crystal, space group, system, functional, result
Cr2ZrTi2CN4, Imm2, -, MS-PBEl, electronic DOS in a window of about ±0.2 eV centered on the Fermi energy 0.260 states/eV per atom; spin polarization around the Fermi energy -30.26 %; largest single-site spin moment (m_max) 2.533 Bohr magnetons
SnAg3Au3In5, P3m1, -, HSE06, calculated VBM–CBM gap 0.00 eV
ZrS3, Cmcm, +1.5% uniaxial strain along [001], SevenNet-l3i5+D3(BJ) (machine-learned potential), V/N 20.8 Å³ per atom
Ag2SbInTe4, C2, on the lattice of Ag2SbGaTe4, HSE06, calculated Eg (direct) 1.370 eV; hole effective mass (harmonic mean over directions) 0.620 m0
Cd3PbSe4, Pm-3m, -, MS1, V/N 24.7 Å³ per atom
Ga3AlBAs5, R3m, -, HSE06, conduction-band effective mass 0.12 m0
TiWNi2Si2, P21/m, at 10 GPa, PBEsol, calculated VBM–CBM gap 0.00 eV
Nb6V5Ni, Immm, -, HISS, V/N 15.3 Å³ per atom